Computed values

compound, space group, functional, colour parameter L*, "CIELAB a* (+ red, − green)", CIELAB yellow-blue coordinate b*, chroma in the CIE L*a*b* colour space
tetragonal BaGe2Ru2Sr, P4mm, DFT-r2SCAN, 69, 0.00, 3, 3
rhombohedral Rh4YZr3, R-3m, DFT-r2SCAN, 76, 1, 9, 9